r²SCAN+U+rVV10 gives monoclinic Cu2 F8 Ti1 (#12) a volume of 11.8 Å³ per atom.

r2SCAN meta-GGA predicts that trigonal Mn8 Ta3 Ti1 (#156) has a volume of 14.2 Å³ per atom.

r²SCAN+rVV10 gives CuF2·2H2O (C2/m) a volume of 8.1 Å³ per atom.

r2SCAN meta-GGA gives tetragonal Cu2 Pt1 (#141) a volume of 12.8 Å³ per atom.

r²SCAN+U+rVV10 gives monoclinic F6 Fe1 Ge2 (#15) a volume of 14.3 Å³ per atom.

r2SCAN meta-GGA predicts that tetragonal Nb2 Pd1 Rh1 (#123) has a volume of 15.9 Å³ per atom.

r2SCAN meta-GGA gives tetragonal In1 La2 Pt3 Si4 (#115) a volume of 19.1 Å³ per atom.

r²SCAN+rVV10 gives Ru2Br5Cl (Amm2) a volume of 25.8 Å³ per atom.